DFT (r2SCAN) predicts that Rb2NaRhI2Br4 (space group C2/m) (remark: doubtful: the cell and its end members may not have kept one structure) has an energy of mixing from Rb2NaRhBr6 and Rb2NaRhI6 in the P-3m1 structure of -2.930 meV/atom.